Computed values

Within r2SCAN, orthorhombic OsPtCsO6 [Imma, orthorhombic] is found to have a total m_s (with SOC) of 0.65 μB per formula unit.
monoclinic Au2Sr8N [C2/m, monoclinic] was studied in r²SCAN+rVV10, where its total m_s (with SOC) equals 0.85 μB per formula unit.
Within r2SCAN, rhombohedral Ir4RhLa8 [R-3m, rhombohedral] is found to have a total m_s (with SOC) of 0.59 μB per formula unit.
Within r2SCAN, tetragonal Al4AuCo3 [P4/mmm, tetragonal] is found to have a total m_s (with SOC) of 2.50 μB per formula unit.
Within r²SCAN+rVV10, tetragonal Bi3TlBa2Li4 [P-4m2, tetragonal] is found to have a total m_s (with SOC) of 0.63 μB per formula unit.
Within r2SCAN, rhombohedral Zn8AuZr3 [R3m, rhombohedral] is found to have a total m_s (with SOC) of 1.66 μB per formula unit.
trigonal SnPd2S3 [P-3m1, trigonal] was studied in r2SCAN, where its total m_s (with SOC) equals 0.66 μB per formula unit.
Within r2SCAN, tetragonal SnInSc6 [P4/mmm, tetragonal] is found to have a total m_s (with SOC) of 4.53 μB per formula unit.
rhombohedral PtLa2Sr [R3m, rhombohedral] was studied in r2SCAN, where its total m_s (with SOC) equals 0.35 μB per formula unit.
Within r2SCAN, monoclinic Pt2Pd8Mg [C2/m, monoclinic] is found to have a total m_s (with SOC) of 0.00 μB per formula unit.
Within r2SCAN, hexagonal IrSc3Y3Te2 [P-62m, hexagonal] is found to have a total m_s (with SOC) of 1.21 μB per formula unit.
Within r2SCAN, cubic AlIrLa4 [F-43m, cubic] is found to have a total m_s (with SOC) of 0.51 μB per formula unit.
Within r²SCAN+rVV10, tetragonal La2Sb [P4/nmm, tetragonal] is found to have a total m_s (with SOC) of 0.77 μB per formula unit.
trigonal IrCo2La6 [P-31m, trigonal] was studied in r²SCAN+rVV10, where its total m_s (with SOC) equals 0.77 μB per formula unit.
Within r2SCAN, tetragonal KFrN4 [I41/amd, tetragonal] is found to have a total m_s (with SOC) of 1.59 μB per formula unit.
monoclinic La8Sb3P3 [C2, monoclinic] was studied in r²SCAN+rVV10, where its total m_s (with SOC) equals 0.68 μB per formula unit.
cubic SnGa6Sr12 [Im-3, cubic] was studied in r2SCAN, where its total m_s (with SOC) equals 5.57 μB per formula unit.
Within r²SCAN+rVV10, triclinic U3HgRb2Se8 [P1, triclinic] is found to have a total m_s (with SOC) of 1.84 μB per formula unit.
Cs3CaNp2O9 [P3m1] was studied in r²SCAN+U, where its total m_s (with SOC) equals 0.94 μB per formula unit.
Within r2SCAN, tetragonal AuMg4Y5 [P4/mmm, tetragonal] is found to have a total m_s (with SOC) of 0.94 μB per formula unit.
Within r2SCAN, tetragonal Cu2PtY5 [I4/mcm, tetragonal] is found to have a total m_s (with SOC) of 1.48 μB per formula unit.
hexagonal Bi2PdCa6 [P-62m, hexagonal] was studied in r²SCAN+rVV10, where its total m_s (with SOC) equals 0.53 μB per formula unit.
Within r2SCAN, orthorhombic Sn3ZnTi12 [Pmmm, orthorhombic] is found to have a total m_s (with SOC) of 1.98 μB per formula unit.
Y4PtInGe4 [C2/m] was studied in r2SCAN, where its total m_s (with SOC) equals 0.41 μB per formula unit.